Relaxed structures from a DFT study of Ce on Al's site in GaAl3P4 (P-43m)

They can include metastable forms and reference structures, such as a clean host or a free molecule. Learned potentials proposed many of the starting structures, and made any amorphous part.

A periodic cell (Al35CeGa12P48, atomic moments summing to 0.9 μB), relaxed in r2SCAN:
96
Lattice="5.4726 10.9453 5.4726 5.4726 5.4726 -10.9453 -5.4726 10.9453 -5.4726" pbc="T T T"
Al 0.001 13.678 -13.681
P 1.363 15.057 -12.316
P 4.093 17.791 -12.32
Al 2.731 13.685 -10.951
Ga -0.009 16.358 -10.88
Ga 5.467 16.416 -10.948
Al 2.788 19.161 -10.888
P 3.92 9.755 -9.761
P 1.344 12.344 -9.595
P 4.1 15.047 -9.582
P 1.371 17.784 -9.573
P 6.838 17.771 -9.574
P -1.387 15.008 -9.535
P 4.136 20.529 -9.541
Ce 5.49 8.172 -8.19
Al 2.688 10.991 -8.219
Al 0.012 13.678 -8.209
Al 5.469 13.68 -8.211
Al 2.736 16.406 -8.208
Al -0.005 19.141 -8.203
Al 5.473 19.137 -8.209
Al 2.736 21.887 -8.197
P 1.378 9.563 -6.852
P -1.327 12.299 -6.882
P 6.813 20.52 -6.874
P 4.1 12.316 -6.845
P 1.37 15.046 -6.84
P 6.841 15.039 -6.843
P 4.104 17.773 -6.848
P 1.368 20.511 -6.845
P 4.101 23.264 -6.843
P 3.885 6.63 -6.639
P 7.044 9.786 -6.637
Ga 0.008 10.934 -5.483
Al -2.678 13.667 -5.534
Al 2.731 13.674 -5.472
Al 8.213 13.682 -5.468
Ga -0.002 16.4 -5.469
Ga 5.47 16.405 -5.472
Al 2.742 19.141 -5.484
Al 8.161 19.153 -5.522
Ga 5.47 21.887 -5.479
Al 2.726 24.609 -5.463
Al 2.676 8.195 -5.412
Ga 5.473 11.009 -5.409
P -3.892 12.1 -4.316
P 1.334 6.822 -4.059
P -1.327 9.538 -4.123
P 4.11 9.567 -4.108
P 1.371 12.3 -4.104
P 6.846 12.357 -4.052
P -1.381 15.038 -4.095
P 4.096 15.04 -4.105
P 9.58 15.05 -4.102
P 1.382 17.765 -4.124
P 6.843 17.777 -4.107
P 4.111 20.507 -4.117
Al 0.029 19.143 -2.772
Al 2.754 21.881 -2.753
Al 2.728 5.457 -2.726
Al 0 8.205 -2.727
Al -2.676 10.88 -2.747
Al 2.73 10.922 -2.736
Al 0.002 13.671 -2.741
Al 5.432 13.671 -2.709
Al 8.141 16.346 -2.728
Al 2.731 16.4 -2.738
Al -2.68 16.476 -2.728
Al 5.473 19.142 -2.74
P 1.359 4.092 -1.362
P 4.1 6.827 -1.366
P -1.393 6.871 -1.4
P 1.363 9.572 -1.362
P 4.076 12.292 -1.363
P 1.361 15.039 -1.366
P -1.324 17.832 -1.369
P 4.105 17.77 -1.38
P 1.397 20.48 -1.42
P 6.792 15.003 -1.346
Ga -0.004 5.527 -0.053
Ga 0.008 21.82 -0.07
Al 2.736 8.203 -0.003
Ga 5.468 10.934 -0.004
Al 2.724 13.668 0.004
Ga 0.005 16.42 0.002
Ga 5.462 16.41 0.012
Al 2.748 19.137 -0.01
P 1.37 6.844 1.37
P 4.105 9.564 1.363
P 6.834 12.297 1.372
P 4.093 15.033 1.371
P 1.372 17.792 1.368
Al 2.737 10.927 2.732
Al 5.469 13.67 2.735
Al 2.73 16.409 2.727
P 4.098 12.303 4.099

A periodic cell (Al17CeGa6P24, charge +2, net moment 1 μB), relaxed in HSE06:
48
Lattice="-5.4726 -5.4726 5.4726 -5.4726 5.4726 5.4726 -5.4726 0 -10.9453" pbc="T T T"
P -7.226 0.999 -6.617
Al -8.286 -2.772 -5.46
Ga -5.411 -0.118 -5.475
Al -8.374 2.771 -5.438
P -9.645 -4.088 -4.057
P -6.857 -1.405 -4.134
P -9.655 1.352 -4.092
Al -8.059 0.157 -2.866
Al -2.74 0.004 -2.793
Al -5.458 -2.71 -2.724
Al -10.999 2.756 -2.737
Ce -10.99 -2.656 -1.987
P -4.094 -1.343 -1.406
P -12.367 1.386 -1.397
P -6.763 1.451 -1.4
P -9.541 4.087 -1.449
P -9.151 -0.95 -1.099
Al -8.055 -2.78 0.021
Ga -5.439 0.029 -0.047
Ga -10.976 0.171 0.048
Al -8.177 2.773 -0.04
P -9.586 -4.073 1.273
P -12.273 -1.404 1.259
P -4.113 1.392 1.349
P -6.833 4.124 1.332
P -6.802 -1.306 1.356
P -9.533 1.442 1.375
Al -2.9 -0.155 2.622
Al -13.678 -0.001 2.63
Al -5.513 -2.785 2.711
Al -10.884 -2.681 2.688
Al -8.193 0.028 2.726
Al -5.493 2.747 2.711
P -12.3 1.337 4.026
P -6.891 -4.108 4.072
P -9.539 -1.351 4.071
P -4.197 -1.448 4.107
P -6.836 1.381 4.085
Ga -10.925 -0.007 5.435
Al -8.213 2.739 5.429
Ga -5.502 -5.436 5.46
Al -8.2 -2.723 5.463
Ga -5.528 -0.031 5.45
P -9.594 1.395 6.792
P -6.853 4.092 6.802
P -6.854 -1.381 6.851
Al -8.242 0.016 8.139
P -9.605 -1.336 9.536

A periodic cell (Al17CeGa6P24, charge +1), relaxed in HSE06 with forces of up to 0.12 eV/Å left:
48
Lattice="-5.4726 -5.4726 5.4726 -5.4726 5.4726 5.4726 -5.4726 0 -10.9453" pbc="T T T"
P -9.577 -1.389 -6.826
P -6.904 1.27 -6.772
Al -8.142 -2.743 -5.524
Al -8.23 2.729 -5.469
Ga -5.447 -0.041 -5.44
P -9.421 -4.291 -4.265
P -6.844 -1.389 -4.08
P -9.576 1.363 -4.099
Ce -10.866 -2.597 -2.821
Al -10.926 2.748 -2.756
Al -5.468 -2.718 -2.699
Al -2.733 -0.009 -2.736
Al -8.127 0.075 -2.737
P -6.849 -4.1 -1.374
P -4.101 -1.354 -1.358
P -12.279 1.364 -1.412
P -6.795 1.414 -1.36
P -9.568 4.094 -1.373
P -9.376 -1.181 -1.167
Ga -5.468 0.002 0.003
Al -8.201 2.746 -0.001
Al -8.133 -2.751 0.075
Ga -10.954 0.078 0.072
P -12.286 -1.404 1.342
P -9.559 -4.114 1.369
P -6.817 -1.342 1.41
P -9.569 1.424 1.405
P -4.096 1.363 1.361
P -6.843 4.12 1.354
Al -10.917 -2.733 2.713
Al -13.62 -0.067 2.747
Al -8.21 0.023 2.735
Al -2.759 -0.032 2.722
Al -5.476 2.743 2.683
Al -5.484 -2.721 2.755
P -6.846 -4.106 4.098
P -9.599 -1.341 4.062
P -6.848 1.421 4.066
P -4.095 4.069 4.054
Al -8.283 -2.753 5.394
Ga -5.461 0.077 5.391
Ga -5.499 5.398 5.399
Ga -10.954 0.007 5.464
Al -8.217 2.746 5.47
P -7.05 -1.178 6.64
P -9.621 1.415 6.828
P -6.842 4.094 6.838
Al -8.286 0.076 8.206

A periodic cell (Al17CeGa6P24, net moment 1 μB), relaxed in HSE06:
48
Lattice="-5.4726 -5.4726 5.4726 -5.4726 5.4726 5.4726 -5.4726 0 -10.9453" pbc="T T T"
P -7.028 1.141 -6.656
Al -8.163 -2.769 -5.5
Ga -5.472 -0.082 -5.407
Al -8.263 2.701 -5.44
P -9.411 -4.312 -4.272
P -4.088 1.347 -4.109
P -9.607 1.356 -4.069
P -6.858 -1.42 -4.044
Ce -10.962 -2.667 -2.716
Al -5.479 -2.735 -2.676
Al -2.737 -0.018 -2.738
Al -8.139 0.069 -2.717
Al -10.949 2.737 -2.735
P -6.862 -4.116 -1.363
P -4.104 -1.362 -1.353
P -12.292 1.355 -1.401
P -6.783 1.423 -1.363
P -9.576 4.091 -1.37
P -9.341 -1.15 -1.141
Ga -5.468 0.003 0.006
Al -8.205 2.739 -0.004
Al -8.144 -2.734 0.071
Ga -10.936 0.067 0.065
P -12.286 -1.419 1.335
P -6.841 4.112 1.35
P -6.814 -1.346 1.421
P -9.576 1.431 1.416
P -4.085 1.358 1.363
Al -10.915 -2.735 2.701
Al -13.631 -0.071 2.726
Al -2.794 -0.076 2.743
Al -8.208 0.028 2.735
Al -5.468 2.74 2.676
Al -5.505 -2.738 2.769
P -9.603 -1.346 4.049
P -4.087 4.054 4.046
P -6.859 -4.127 4.107
P -4.137 -1.422 4.135
P -6.843 1.432 4.054
Al -8.274 -2.734 5.4
Ga -5.481 0.066 5.403
Ga -5.472 5.397 5.409
Ga -10.95 0.002 5.462
Al -8.213 2.74 5.475
P -7.072 -1.152 6.609
P -9.634 1.421 6.833
P -6.843 4.092 6.841
Al -8.279 0.067 8.185

A periodic cell (Al17CeGa6P24, charge -1, net moment 2 μB), relaxed in HSE06 with forces of up to 0.16 eV/Å left:
48
Lattice="-5.4726 -5.4726 5.4726 -5.4726 5.4726 5.4726 -5.4726 0 -10.9453" pbc="T T T"
P -9.609 -1.429 -6.807
P -7.055 1.142 -6.658
Al -8.157 -2.763 -5.499
Ga -5.479 -0.079 -5.421
Al -8.269 2.712 -5.445
P -9.401 -4.291 -4.259
P -4.093 1.344 -4.116
P -9.608 1.357 -4.074
P -6.857 -1.418 -4.043
Ce -10.985 -2.683 -2.705
Al -5.481 -2.735 -2.67
Al -2.739 -0.012 -2.74
Al -8.139 0.071 -2.724
Al -10.948 2.737 -2.739
P -6.87 -4.118 -1.363
P -12.284 1.359 -1.402
P -6.78 1.432 -1.376
P -9.573 4.091 -1.374
P -4.103 -1.355 -1.35
P -9.322 -1.161 -1.153
Ga -10.931 0.047 0.049
Ga -5.473 0.013 0.007
Al -8.206 2.735 -0.008
Al -8.139 -2.736 0.079
P -12.28 -1.43 1.331
P -6.847 4.116 1.345
P -6.812 -1.341 1.425
P -9.586 1.43 1.41
P -4.082 1.361 1.364
Al -10.9 -2.728 2.706
Al -13.627 -0.079 2.722
Al -2.799 -0.084 2.737
Al -8.207 0.04 2.732
Al -5.473 2.738 2.676
Al -5.504 -2.739 2.767
P -4.094 4.061 4.045
P -6.855 -4.128 4.103
P -9.593 -1.335 4.051
P -6.839 1.427 4.065
Al -8.27 -2.743 5.396
Ga -5.485 0.046 5.42
Ga -5.468 5.412 5.426
Ga -10.946 0.008 5.461
Al -8.213 2.736 5.478
P -7.082 -1.171 6.625
P -9.63 1.422 6.84
P -6.845 4.092 6.841
Al -8.272 0.068 8.19

A periodic cell (Al17CeGa6P24, charge -3, net moment 2 μB), relaxed in HSE06 with forces of up to 0.10 eV/Å left:
48
Lattice="-5.4726 -5.4726 5.4726 -5.4726 5.4726 5.4726 -5.4726 0 -10.9453" pbc="T T T"
P -6.871 -1.386 -9.53
Al -8.151 0.038 -8.1
P -6.697 1.505 -6.993
P -9.565 -1.393 -6.753
Al -8.093 -2.896 -5.56
Ga -5.574 0.051 -5.528
Al -8.166 2.611 -5.546
P -9.421 -4.37 -4.264
P -6.917 -1.385 -4.074
P -9.559 1.312 -4.08
P -4.123 1.302 -4.09
Ce -10.26 -1.924 -3.47
Al -10.904 2.722 -2.77
Al -5.516 -2.703 -2.696
Al -2.748 -0.029 -2.717
Al -8.103 0.109 -2.579
P -12.23 1.291 -1.461
P -6.869 -4.118 -1.359
P -9.62 4.103 -1.353
P -4.124 -1.365 -1.338
P -6.748 1.457 -1.288
P -9.328 -1.205 -1.039
Al -8.251 2.754 0.013
Al -8.151 -2.78 0.132
Ga -10.946 0.007 0.093
Ga -5.475 -0.042 0.069
P -12.336 -1.455 1.344
P -4.096 1.307 1.408
P -9.604 1.43 1.426
P -6.864 4.113 1.355
P -6.815 -1.374 1.475
Al -10.927 -2.736 2.683
Al -8.244 0.006 2.738
Al -5.467 2.748 2.668
Al -5.464 -2.715 2.82
Al -13.647 -0.09 2.751
P -9.625 -1.369 4.039
P -6.897 1.466 4.041
P -6.857 -4.132 4.117
P -4.108 4.019 4.08
Al -8.334 -2.792 5.401
Ga -5.629 0.089 5.39
Ga -5.502 5.366 5.438
Ga -10.948 -0.018 5.465
Al -8.248 2.745 5.522
P -7.23 -1.205 6.609
P -9.655 1.408 6.858
Al -8.317 0.026 8.206

A periodic cell (Al17CeGa6P24, charge -2, net moment 1 μB), relaxed in HSE06:
48
Lattice="-5.4726 -5.4726 5.4726 -5.4726 5.4726 5.4726 -5.4726 0 -10.9453" pbc="T T T"
P -7.077 1.115 -6.64
Al -8.147 -2.756 -5.509
Ga -5.462 -0.093 -5.431
Al -8.271 2.717 -5.449
P -9.367 -4.279 -4.251
P -6.844 -1.424 -4.056
P -4.084 1.346 -4.127
P -9.605 1.357 -4.073
Al -2.728 -0.005 -2.754
Ce -11.038 -2.71 -2.723
Al -5.464 -2.746 -2.687
Al -8.138 0.049 -2.74
Al -10.95 2.737 -2.748
P -4.089 -1.361 -1.367
P -12.277 1.353 -1.41
P -6.78 1.423 -1.391
P -9.564 4.088 -1.393
P -9.318 -1.206 -1.197
Ga -10.917 0.007 0.009
Ga -5.463 0.018 -0.009
Al -8.193 2.735 -0.023
Al -8.12 -2.739 0.075
P -12.274 -1.439 1.313
P -6.836 4.11 1.337
P -6.806 -1.33 1.414
P -9.579 1.413 1.376
P -4.067 1.359 1.352
Al -10.898 -2.734 2.695
Al -5.511 -2.747 2.75
Al -13.605 -0.092 2.716
Al -2.799 -0.099 2.731
Al -8.202 0.048 2.719
Al -5.458 2.734 2.671
P -9.595 -1.335 4.027
P -6.85 -4.131 4.098
P -4.14 -1.445 4.127
P -12.327 1.353 4.104
P -6.825 1.419 4.057
Al -8.275 -2.748 5.371
Ga -5.469 0.037 5.422
Ga -5.451 5.428 5.439
Ga -10.931 0.011 5.454
Al -8.201 2.728 5.469
P -7.107 -1.153 6.595
P -9.627 1.43 6.83
P -6.84 4.097 6.832
Al -8.267 0.075 8.181
P -9.557 -1.4 9.517

A periodic cell (Al17CeGa6P24, charge +2, net moment 1 μB), relaxed in DD-RSH-CAM with forces of up to 0.11 eV/Å left:
48
Lattice="-5.4726 -5.4726 5.4726 -5.4726 5.4726 5.4726 -5.4726 0 -10.9453" pbc="T T T"
P -7.258 0.962 -6.556
Al -8.281 -2.776 -5.463
Ga -5.394 -0.128 -5.467
Al -8.383 2.776 -5.431
P -9.633 -4.094 -4.066
P -6.861 -1.412 -4.126
P -9.657 1.348 -4.086
Al -8.065 0.149 -2.856
Al -2.739 0.001 -2.792
Al -5.455 -2.709 -2.717
Al -11.001 2.755 -2.737
Ce -11.009 -2.643 -2.028
P -9.534 4.078 -1.456
P -4.091 -1.343 -1.403
P -12.37 1.385 -1.404
P -6.762 1.453 -1.407
P -9.123 -0.935 -1.057
Al -8.053 -2.787 0.025
Ga -5.44 0.031 -0.043
Al -8.174 2.77 -0.042
Ga -10.979 0.174 0.051
P -9.58 -4.073 1.284
P -12.278 -1.408 1.261
P -6.835 4.123 1.331
P -6.803 -1.311 1.362
P -4.104 1.396 1.352
P -9.53 1.45 1.379
Al -2.89 -0.148 2.626
Al -13.676 -0.001 2.63
Al -5.513 -2.782 2.712
Al -10.885 -2.68 2.683
Al -8.191 0.032 2.723
Al -5.492 2.749 2.704
P -12.301 1.338 4.023
P -6.892 -4.106 4.066
P -9.538 -1.352 4.057
P -4.187 -1.448 4.105
P -6.836 1.391 4.076
Al -8.207 -2.725 5.448
Ga -10.921 -0.007 5.432
Ga -5.53 -0.027 5.441
Al -8.21 2.74 5.43
Ga -5.498 -5.436 5.456
P -6.881 -1.367 6.824
P -9.597 1.405 6.792
P -6.852 4.092 6.804
Al -8.249 0.021 8.132
P -9.603 -1.34 9.527

A periodic cell (Al17CeGa6P24, charge +1), relaxed in DD-RSH-CAM with forces of up to 0.14 eV/Å left:
48
Lattice="-5.4726 -5.4726 5.4726 -5.4726 5.4726 5.4726 -5.4726 0 -10.9453" pbc="T T T"
P -6.949 1.229 -6.734
Al -8.147 -2.725 -5.522
Al -8.246 2.745 -5.452
Ga -5.431 -0.06 -5.419
P -9.426 -4.261 -4.254
P -6.84 -1.398 -4.071
P -9.579 1.378 -4.092
Ce -10.914 -2.664 -2.762
Al -8.132 0.074 -2.753
Al -10.932 2.754 -2.751
Al -5.461 -2.724 -2.698
Al -2.732 -0.006 -2.737
P -6.852 -4.096 -1.376
P -4.096 -1.356 -1.363
P -12.291 1.379 -1.41
P -6.802 1.415 -1.374
P -9.559 4.096 -1.381
P -9.387 -1.192 -1.205
Ga -5.468 0.007 -0.003
Al -8.195 2.746 -0.006
Al -8.137 -2.74 0.063
Ga -10.95 0.081 0.058
P -12.284 -1.399 1.342
P -9.552 -4.102 1.37
P -6.819 -1.342 1.406
P -9.56 1.426 1.4
P -4.091 1.373 1.36
P -6.845 4.117 1.357
Al -10.915 -2.728 2.715
Al -5.485 -2.728 2.745
Al -13.619 -0.057 2.741
Al -8.206 0.024 2.732
Al -2.777 -0.049 2.707
Al -5.474 2.745 2.686
P -4.088 4.074 4.049
P -6.852 -4.1 4.092
P -4.109 -1.398 4.104
P -9.588 -1.34 4.06
P -6.846 1.42 4.065
Al -8.27 -2.743 5.401
Ga -5.447 0.075 5.392
Ga -5.496 5.41 5.397
Ga -10.952 0.008 5.463
Al -8.212 2.746 5.464
P -7.012 -1.195 6.661
P -9.608 1.415 6.827
P -6.843 4.095 6.834
Al -8.271 0.073 8.2

A periodic cell (Al17CeGa6P24, net moment 1 μB), relaxed in DD-RSH-CAM with forces of up to 0.14 eV/Å left:
48
Lattice="-5.4726 -5.4726 5.4726 -5.4726 5.4726 5.4726 -5.4726 0 -10.9453" pbc="T T T"
P -7.026 1.138 -6.665
Al -8.167 -2.773 -5.494
Ga -5.473 -0.086 -5.406
Al -8.26 2.698 -5.444
P -9.422 -4.304 -4.256
P -4.085 1.349 -4.112
P -9.603 1.359 -4.065
P -6.86 -1.428 -4.038
Ce -10.969 -2.662 -2.707
Al -5.477 -2.736 -2.671
Al -2.737 -0.017 -2.739
Al -8.134 0.071 -2.719
Al -10.948 2.738 -2.735
P -6.866 -4.116 -1.368
P -4.1 -1.362 -1.351
P -12.295 1.361 -1.405
P -6.784 1.43 -1.367
P -9.573 4.091 -1.374
P -9.34 -1.147 -1.148
Ga -5.469 0.005 0.007
Al -8.207 2.739 -0.005
Al -8.146 -2.733 0.065
Ga -10.941 0.067 0.064
P -12.286 -1.429 1.337
P -6.845 4.112 1.347
P -6.821 -1.348 1.42
P -9.577 1.433 1.418
P -4.08 1.361 1.366
Al -10.909 -2.735 2.702
Al -13.63 -0.072 2.722
Al -2.798 -0.081 2.743
Al -8.208 0.031 2.735
Al -5.47 2.741 2.671
Al -5.511 -2.739 2.767
P -9.595 -1.348 4.049
P -4.084 4.047 4.04
P -6.861 -4.126 4.106
P -4.137 -1.433 4.133
P -6.842 1.436 4.052
Al -8.269 -2.734 5.403
Ga -5.477 0.066 5.401
Ga -5.47 5.396 5.409
Ga -10.947 0.004 5.461
Al -8.21 2.74 5.477
P -7.069 -1.153 6.615
P -9.631 1.427 6.839
P -6.845 4.092 6.845
Al -8.279 0.067 8.185

A periodic cell (Al17CeGa6P24, charge -1, net moment 2 μB), relaxed in DD-RSH-CAM with forces of up to 0.17 eV/Å left:
48
Lattice="-5.4726 -5.4726 5.4726 -5.4726 5.4726 5.4726 -5.4726 0 -10.9453" pbc="T T T"
P -9.605 -1.435 -6.807
P -7.063 1.142 -6.666
Al -8.155 -2.768 -5.497
Ga -5.476 -0.072 -5.426
Al -8.272 2.707 -5.447
P -9.392 -4.292 -4.25
P -4.086 1.347 -4.112
P -9.604 1.359 -4.069
P -6.856 -1.416 -4.047
Ce -10.989 -2.67 -2.699
Al -5.484 -2.734 -2.674
Al -2.739 -0.017 -2.739
Al -8.128 0.077 -2.725
Al -10.948 2.735 -2.739
P -6.869 -4.117 -1.364
P -4.101 -1.363 -1.353
P -12.287 1.358 -1.407
P -6.779 1.438 -1.372
P -9.57 4.09 -1.379
P -9.302 -1.154 -1.148
Ga -10.933 0.046 0.048
Ga -5.475 0.005 0.005
Al -8.208 2.738 -0.01
Al -8.133 -2.736 0.081
P -12.283 -1.437 1.33
P -6.849 4.109 1.35
P -6.812 -1.344 1.433
P -9.583 1.431 1.411
P -4.085 1.361 1.363
Al -10.902 -2.729 2.703
Al -13.619 -0.082 2.725
Al -2.806 -0.085 2.733
Al -8.207 0.038 2.732
Al -5.471 2.737 2.679
Al -5.503 -2.74 2.771
P -9.594 -1.338 4.045
P -4.095 4.063 4.046
P -6.861 -4.127 4.101
P -6.841 1.427 4.064
Al -8.276 -2.744 5.394
Ga -5.483 0.047 5.421
Ga -5.469 5.418 5.43
Ga -10.947 0.001 5.463
Al -8.211 2.737 5.479
P -7.099 -1.166 6.619
P -9.633 1.427 6.837
P -6.847 4.092 6.845
Al -8.28 0.073 8.188

A periodic cell (Al17CeGa6P24, charge -3, net moment 2 μB), relaxed in DD-RSH-CAM with forces of up to 0.13 eV/Å left:
48
Lattice="-5.4726 -5.4726 5.4726 -5.4726 5.4726 5.4726 -5.4726 0 -10.9453" pbc="T T T"
P -6.872 -1.386 -9.525
Al -8.152 0.038 -8.096
P -6.696 1.512 -7.002
P -9.562 -1.396 -6.744
Al -8.086 -2.9 -5.554
Ga -5.573 0.053 -5.533
Al -8.168 2.606 -5.548
P -9.409 -4.371 -4.252
P -6.913 -1.386 -4.073
P -9.559 1.304 -4.079
P -4.119 1.301 -4.087
Ce -10.28 -1.933 -3.462
Al -10.903 2.72 -2.773
Al -5.513 -2.703 -2.696
Al -2.746 -0.029 -2.716
Al -8.102 0.1 -2.576
P -12.232 1.292 -1.466
P -6.869 -4.115 -1.362
P -9.617 4.097 -1.355
P -4.121 -1.365 -1.34
P -6.752 1.461 -1.292
P -9.323 -1.216 -1.038
Al -8.253 2.752 0.015
Al -8.145 -2.784 0.137
Ga -10.951 0.002 0.089
Ga -5.476 -0.04 0.067
P -12.339 -1.464 1.345
P -4.092 1.31 1.411
P -9.607 1.428 1.425
P -6.866 4.114 1.353
P -6.814 -1.375 1.479
Al -10.925 -2.737 2.682
Al -8.245 0.008 2.735
Al -5.465 2.753 2.662
Al -5.462 -2.711 2.822
Al -13.641 -0.097 2.757
P -9.622 -1.372 4.034
P -6.904 1.478 4.029
P -6.858 -4.126 4.115
P -4.109 4.018 4.081
Al -8.336 -2.791 5.4
Ga -5.637 0.097 5.379
Ga -5.501 5.373 5.441
Ga -10.945 -0.014 5.464
Al -8.247 2.748 5.522
P -7.241 -1.193 6.601
P -9.652 1.415 6.862
Al -8.322 0.028 8.208

A periodic cell (Al17CeGa6P24, charge -2, net moment 1 μB), relaxed in DD-RSH-CAM:
48
Lattice="-5.4726 -5.4726 5.4726 -5.4726 5.4726 5.4726 -5.4726 0 -10.9453" pbc="T T T"
P -7.091 1.115 -6.645
Al -8.143 -2.76 -5.506
Al -8.277 2.713 -5.451
Ga -5.459 -0.085 -5.437
P -9.36 -4.269 -4.233
P -6.841 -1.421 -4.059
P -9.604 1.362 -4.068
Al -2.728 -0.013 -2.753
Ce -11.047 -2.7 -2.715
Al -5.467 -2.746 -2.69
Al -8.128 0.057 -2.743
Al -10.951 2.736 -2.748
P -4.086 -1.37 -1.369
P -12.28 1.357 -1.413
P -6.778 1.428 -1.391
P -9.56 4.088 -1.4
P -9.303 -1.205 -1.206
Ga -10.915 0.007 0.003
Ga -5.466 0.007 -0.011
Al -8.196 2.738 -0.027
Al -8.119 -2.738 0.07
P -9.55 -4.123 1.348
P -12.274 -1.446 1.308
P -6.84 4.102 1.342
P -6.809 -1.336 1.419
P -9.577 1.414 1.377
P -4.072 1.357 1.351
Al -10.9 -2.733 2.692
Al -13.594 -0.093 2.716
Al -2.807 -0.1 2.726
Al -8.203 0.044 2.72
Al -5.456 2.733 2.674
Al -5.511 -2.748 2.753
P -9.593 -1.341 4.024
P -6.856 -4.131 4.096
P -4.138 -1.453 4.126
P -12.324 1.352 4.104
P -6.828 1.418 4.057
Al -8.275 -2.749 5.375
Ga -5.466 0.037 5.424
Ga -5.448 5.442 5.448
Ga -10.931 0 5.456
Al -8.197 2.728 5.473
P -7.117 -1.151 6.598
P -9.63 1.434 6.828
P -6.841 4.099 6.835
Al -8.273 0.084 8.181
P -9.559 -1.395 9.518
